DFT results

Q: What does r²SCAN give for Y$_2$SiS (I4$_1$/amd)?
A: The atomic volume is 23.3 Å³/atom.